Computed values

We ran DFT (r2SCAN) on Ca2PtGaO6 (R-3) (at 4 GPa) and found that its volumetric strain is -2.123 %.
When B8 Nb1 V1 (#12) (at 12 GPa) is calculated with HISS, the average DOS within approximately ±0.2 eV of the Fermi level is 0.233 states/eV per atom.
We ran r2SCAN+rVV10 on Hf3 Pt1 S3 Se5 (#156) (+2% biaxial strain in the (0001) plane) and found that its perpendicular strain ε⊥ along the (0001) normal is -1.368 %.
When B2 Co1 Mo2 (#71) is calculated with DFT (PBEsol), the average DOS within approximately ±0.2 eV of the Fermi level is 0.528 states/eV per atom.